First-principles data

compound, symmetry, functional, calculated smallest valence-to-conduction band separation at the same k-point [eV], calculated electronic band gap Eg with SOC included [eV], calculated lowest direct energy gap with spin–orbit effects [eV]
barium lead chloride (Ba3PbCl8), I4/mmm, HSE06, 5.76, 4.65, 4.89